Formula, Space group, Case, Method, Remark, Result
gas-phase dissociative ionization e⁻ + AlHEt2 → AlEt2⁺ + H + 2 e⁻, -, -, CCSD(T)//ωB97X-D3(BJ), not checked against measurements, thermochemical threshold energy at 0 K 9.68 eV
O diffusion into the Si-terminated C54-TiSi2(111) surface, -, "axes a < b < c, 1.5 O atoms/nm², from its most stable site up to 2.15 Å deep to that 2.15 to 4.3 Å deep", r²SCAN+rVV10 on rescaled rev-vdW-DF2 geometries, not checked against measurements; the clean surface is partly reconstructed, overall barrier (without zero-point energy) 0.64 eV
gaseous W(O)H, -, name: hydridooxotungsten, r²SCAN-D4//ωB97X-D3(BJ), not checked against measurements, vertical ionization energy 8.42 eV; adiabatic ionization energy 7.93 eV; vertical electron affinity 1.25 eV; adiabatic electron affinity 1.27 eV; anion vertical detachment energy 1.28 eV
a free-standing (110) film of 2 cation layers cut from α-PbO2-type (Pbcn) TiO2, -, "indexed on a 4.5 × 5.5 × 4.9 Å cell, bare", one-shot HSE06 on r²SCAN+rVV10 orbitals and geometries, not checked against measurements, surface energy (mean of both faces) 0.84 J/m2
α-cristobalite SiO2(101) with 4.9 single silanols per nm², -, "band of the bend of OH bonded to Si (mixed with the bend of CH bonded to two C and Ru; 2 modes per cell) at the reacting site after the step O-H* + Ru(EtCp)(dmpd) → O-Ru(EtCp)* + Hdmpd (dmpd = 2,4-dimethylpentadienyl), 1.6 nm² cell", PBEsol, such values missed their lab check in r2SCAN+rVV10; the product may have lower forms, harmonic wavenumber (intensity-weighted mean) 1045 cm-1
intermediate in the aqueous cleavage of the Si-B bond of SiH2(OH)-BH3⁻ (a cluster model of boron-doped silicon) by F⁻, -, "3 further explicit waters, etchant at 1 mol/L, direct path with no adduct; at this point: with the bond whole", ωB97M-V/SMD//B3LYP-D4, continuum solvation is poor at so high a charge, Si-B Wiberg bond order (bond to the leaving group) 0.24; intrinsic atomic orbital charge on the central Si 1.24 e; intrinsic atomic orbital charge on the leaving B -0.34 e
amorphous Si3N4 with 4.3 NH2 and 4.3 NH per 100 Å² of surface, -, "reaction N-H* + Ti(NMe2)4 → N-Ti(NMe2)3* + HNMe2 (Ti(NMe2)4 = tetrakis(dimethylamido)titanium) at a full inhibitor layer of acetylacetone (enol) (bound by Hacac + NH2* → C5H7O2* + NH3; 3.4 per nm²), less one molecule per cell,, 1.16 nm² slab cell, gas phase at 10 Pa", transition-state theory on optB88-vdW//r²SCAN+rVV10, "not checked against measurements; a higher saddle may lie on the way; from a constrained structure, not a true saddle; its edge-sharing tetrahedra may be unusually reactive; one patch of a glass that a learned potential made; the slab has a lower form; with estimated vibrations", "log10 of the net rate per site in s⁻¹, ignoring competing reactions (150 °C) -26.0; log10 of the net rate per site in s⁻¹, ignoring competing reactions (250 °C) -21.8; log10 of the net rate per site in s⁻¹, ignoring competing reactions (350 °C) -18.9"
formation of NH2* and C* from CNH2* on the Si-terminated (011) facet of RhSi in the MnP structure (axis convention b < a < c), -, -, harmonic transition-state theory on rev-vdW-DF2, this method missed its lab check on barriers, "log10 of the forward rate constant in s⁻¹ (200 °C) -1.2; log10 of the forward rate constant in s⁻¹ (300 °C) 1.3; log10 of the forward rate constant in s⁻¹ (400 °C) 3.0; log10 of the backward rate constant in s⁻¹ (300 °C, per site at unit coverages) 0.5"
O on As's site in free-standing monolayer arsenene (buckled honeycomb), -, -, rev-vdW-DF2, -, most stable charge with Fermi level in mid gap 0.00 e
low-density non-crystalline InGaZnO4 (mass density 4.75 g/cm³), -, "Zn atom (neighbours O at 1.88, 1.91 and 1.95 Å; nearest metal Ga at 2.97 Å; 4.56 Å from the defect) at an O vacancy (charge +1; the missing O was bonded to 1 In, 2 Ga and 1 Zn; nearest metals Ga at 1.9 Å, Ga at 2.1 Å, In at 2.3 Å, Zn at 2.5 Å and Ga at 2.9 Å)", LAK on r²SCAN geometries, a learned potential made the glass; this form is never the stable one in HSE06, net s spin on the atom (in its PAW sphere) 0.006 electrons; net p spin on the atom (in its PAW sphere) 0.004 electrons; net d spin on the atom (in its PAW sphere) 0.002 electrons
RuAl, Pm-3m, Ti on Al's site, optB86b-vdW on r²SCAN geometries, not checked against measurements, solution energy (against bulk Ti and bulk Al) -0.62 eV
2H-tungsten diselenide, -, "Mo_W defect, 2H polytype, at the measured lattice, charge 0, atom: Se with 1 Mo at 2.52 Å and 2 W at 2.52 Å, 2.5 Å from the defect", HSE06 ΔSCF on r²SCAN geometries, "such values missed their lab check, which had only other elements", core-level Se 3d binding-energy shift (relative to the perfect crystal) -0.05 eV
tetragonal Nb5Te4, I4/m, r2SCAN-optimized geometry, LAK + Boltzmann transport with a constant mean free path, not checked against measurements, "transverse orbital magnetoresistance Δρ/ρ (averaged over three axes, with field times mean free path at 100 T nm) 1.7 %; transverse orbital magnetoresistance Δρ/ρ (averaged over three axes, with field times mean free path at 1000 T nm) 57 %; longitudinal orbital magnetoresistance Δρ/ρ (averaged over three axes, with field times mean free path at 100 T nm) 0.97 %; longitudinal orbital magnetoresistance Δρ/ρ (averaged over three axes, with field times mean free path at 1000 T nm) 23 %"
a Si dangling bond (backed by two Si and one O) near the interface of SiO2 on Si(001), -, "1.2 Å into the Si from interface 1, total charge 0, reaction: Si-H + H′2 → Si-H′ + HH′", RPBE + transition-state theory with a kT/h prefactor, one path at one site in one model; the same calculation in HSE06 missed its lab check, log10 of the zero-point-corrected forward rate per second (at 125 °C) -14.7; log10 of the zero-point-corrected forward rate per second (at 400 °C) -3.2; log10 of the zero-point-corrected reverse rate per second (at 125 °C) -3.3; log10 of the zero-point-corrected reverse rate per second (at 400 °C) 3.6
amorphous Al2O3 with 7.2 OH per nm², -, "reaction WF6 → WF5* + F* at a full inhibitor layer of aniline (bound by aniline + OH* → C6H6N* + H2O; 4.5 per nm²), less one molecule per cell,, 1.11 nm² cell, gas at 10 Pa", transition-state theory on HSE06-D3(BJ)//r²SCAN+rVV10, not checked against measurements; an unconfirmed saddle; its electronic state is in doubt; one patch of a glass that a learned potential made; the slab has a lower form; with estimated vibrations, log10 of the rate constant of the reaction from the adsorbed state in s⁻¹ (400 °C) -1.2
coordination of the H2NSO3⁻ anion to [Cu(H2O)4]⁺ in water to yield neutral [Cu(H2NSO3)(H2O)3] and release one H2O, -, "ligand, in any protonation state: sulfamate", r²SCAN-D4/SMD//B3LYP-D4 with 12 explicit outer waters, the same calculation in ωB97M-V/SMD missed its lab check; the method's mean absolute error on like measurements is 1.9 log units, log10 of the binding constant at 25 °C 4.1